Simulation summary

formula & theory & breaking C–C bond length in the transition state [angstrom] & magnitude of the imaginary frequency at the transition state in the rigid-slab approximation [cm⁻¹] & net Bader charge of the adsorbate at the transition state [e] & E_ZPE(TS) − E_ZPE(IS) [eV] \\
\hline
CCHCHC(C)C* → CCHCHCC* + C* on Ru(10-15) & rev-vdW-DF2 & 2.00 & 440 & -1.76 & -0.06 \\